First-principles data

W2MoS3Se3, sheet, +3.6% uniaxial strain in its plane, at right angles to a shortest lattice vector by PBEsol (remark: doubtful) → E_vac − E_CBM 3.9 eV
NaSbSeTe, two-dimensional (2D) nanosheet, uniaxially strained by +1.2% along a shortest lattice vector by RPBE → E_vac − E_CBM 4.3 eV
In3GaSe3S, sheet, +0.75% biaxial strain in its plane by r2SCAN → E_vac − E_CBM 4.4 eV
PbSrPCl, two-dimensional (2D) nanosheet by PBE0@PBE (remark: doubtful) → E_vac − E_CBM 3.9 eV
Al6Se5S, two-dimensional (2D) nanosheet, in-plane strain: +1%, biaxial by LDA → E_vac − E_CBM 4.0 eV
MoNb2S4Se2, two-dimensional (2D) nanosheet by PBE (remark: doubtful) → E_vac − E_CBM 5.7 eV
Ge2NCl, two-dimensional (2D) nanosheet by PW91 → E_vac − E_CBM 4.1 eV
HgBr2, two-dimensional (2D) nanosheet by LDA → E_vac − E_CBM 5.0 eV
MnBr2, sheet by r2SCAN → E_vac − E_CBM 3.9 eV
ordered GaSe0.5S0.5, two-dimensional (2D) nanosheet by PBE (remark: doubtful) → E_vac − E_CBM 3.9 eV
ordered PbS0.5Se0.5, two-dimensional (2D) nanosheet, -2% in-plane uniaxial strain perpendicular to the shortest lattice vector by PBE (remark: doubtful) → E_vac − E_CBM 3.1 eV
GeBi2Te4, two-dimensional (2D) nanosheet by PBE (remark: doubtful) → E_vac − E_CBM 4.9 eV
ZrSnS4, sheet by HSE06 → E_vac − E_CBM 6.1 eV
InS, two-dimensional (2D) nanosheet by PBE+D2 → E_vac − E_CBM 4.7 eV
Ge3Si3P4As2, two-dimensional (2D) nanosheet, in-plane strain: +1%, biaxial by r2SCAN+D3(BJ) (remark: doubtful) → E_vac − E_CBM 3.9 eV
Ga3N3H2, two-dimensional (2D) nanosheet by HSE06@PBE (remark: doubtful) → E_vac − E_CBM 1.0 eV